Calculations on a N_i center in GaN (gallium(III) nitride) (M_tot = 2 μ_B at q = +1, M_tot = 1 μ_B at q = 0) with DD-r²SCAN yield an E(+/0) - E_VBM of 2.28 eV and an E_CBM - E(+/0) of 1.41 eV.
Calculations on a Sb_Si center in beta-trisilicon tetranitride (spin state with total moment 1 μB for defect charge 0 and 0 μB for defect charge -1, metastable form of the defect at charge -1) with HSE06 (remark: one charge is never the lowest (negative U)) yield an E(0/-) - E_VBM of 3.60 eV and an E_CBM - E(0/-) of 2.17 eV.